Computed values

Formula & Symmetry & System & Functional & Remark & Result \\
\hline
PrRuSi$_2$ & P2$_1$/m & - & DFT (r2SCAN) & without LO-TO splitting & highest zone-center phonon 420 cm⁻¹ \\
NiMnTeO$_6$ & P4$_2$nm & - & r2SCAN+U & - & formation energy -1.44 eV per atom \\
LiLa(CN$_2$)$_2$ & P2$_1$/m & - & DFT (r2SCAN) & without LO-TO splitting & highest zone-center phonon 2153 cm⁻¹ \\
C7H4N3OTl & P-1 & holes & r2SCAN with spin–orbit coupling & The holes are so heavy that they may hop rather than move in bands, which the calculation assumes & Seebeck coefficient at 300 K (doping 1e+18 per cm³) 688 μV/K; Seebeck coefficient at 300 K (doping 1e+19 per cm³) 490 μV/K; Seebeck coefficient at 300 K (doping 1e+20 per cm³) 291 μV/K; Seebeck coefficient at 300 K (doping 1e+21 per cm³) 93 μV/K \\
Cd$_2$P$_3$Cl & C2/c & - & DFT (r2SCAN) & - & rms displacement at 298 K (Cl, a) 0.136 Å; rms displacement at 298 K (Cl, b) 0.121 Å; rms displacement at 298 K (Cl, c) 0.200 Å \\
BaTiV$_2$O$_8$ & P-3m1 & p-type carriers & HSE06 with spin–orbit coupling & - & Seebeck coefficient at 600 K (doping 1e+18 per cm³) 696 μV/K; Seebeck coefficient at 600 K (doping 1e+19 per cm³) 498 μV/K; Seebeck coefficient at 600 K (doping 1e+20 per cm³) 301 μV/K; Seebeck coefficient at 600 K (doping 1e+21 per cm³) 121 μV/K \\
B20 RhSn & - & p-type carriers & HSE06 with spin–orbit coupling & - & Seebeck coefficient at 600 K (doping 1e+18 per cm³) 44 μV/K; Seebeck coefficient at 600 K (doping 1e+19 per cm³) 44 μV/K; Seebeck coefficient at 600 K (doping 1e+20 per cm³) 46 μV/K; Seebeck coefficient at 600 K (doping 1e+21 per cm³) 51 μV/K \\
tetragonal zinc phosphide & - & - & DFT (r2SCAN) & - & mean on site force constant (Zn) 85 N/m; mean on site force constant (P) 152 N/m \\
lanthanum niobate (LaNbO$_4$) & P2/c & free carriers (electrons) & HSE06 with spin–orbit coupling & - & Seebeck coefficient at 600 K (doping 1e+18 per cm³) -713 μV/K; Seebeck coefficient at 600 K (doping 1e+19 per cm³) -514 μV/K; Seebeck coefficient at 600 K (doping 1e+20 per cm³) -318 μV/K; Seebeck coefficient at 600 K (doping 1e+21 per cm³) -138 μV/K \\
Ta$_{12}$MoO$_{33}$ & C2 & - & DFT (r2SCAN) & - & switching barrier upper bound 84.8 meV/atom; polar well depth upper bound 84.8 meV/atom; ideal switching field upper bound 139 MV/cm; non-polar reference's energy above the crystal 84.8 meV/atom \\
cubic perovskite NdAlO3 & Pm-3m & holes & hybrid DFT (HSE06) & - & highest power factor over relaxation time (300 K) 15 ×10¹⁰ W/(m K² s); highest power factor over relaxation time (600 K) 46 ×10¹⁰ W/(m K² s); highest power factor over relaxation time (900 K) 77 ×10¹⁰ W/(m K² s) \\
PZT 50/50 (Pb$_2$ZrTiO$_6$) & Cm & - & DFT (r2SCAN) & - & elastic constant (C44) 72.7 GPa; elastic constant (C55) 64.4 GPa; elastic constant (C66) 10.5 GPa; elastic constant (C15) -6.0 GPa; elastic constant (C25) 8.8 GPa; elastic constant (C35) 23.7 GPa \\
Ca$_2$AlMoO$_6$ & P2$_1$/c & - & r2SCAN+U & without LO-TO splitting & highest zone-center phonon 826 cm⁻¹ \\
AlVO4 & Cmcm & at 300 K & DFT (r2SCAN) & - & cubic forces at classical thermal displacements percent of harmonic 13; four phonon percent of heat carrying phonons scattering 3; tunnelling percent of conductivity 2 \\
BaZrSi3O9 & P-6c2 & - & DFT (r2SCAN) & signs depend on the cell's orientation & ions' part of the Pockels coefficient (r22) -1.21 pm/V \\
KMo$_3$S$_3$ & P6$_3$/m & p-type carriers & HSE06 with spin–orbit coupling & - & Seebeck coefficient at 600 K (doping 1e+18 per cm³) -2 μV/K; Seebeck coefficient at 600 K (doping 1e+19 per cm³) 0 μV/K; Seebeck coefficient at 600 K (doping 1e+20 per cm³) 8 μV/K \\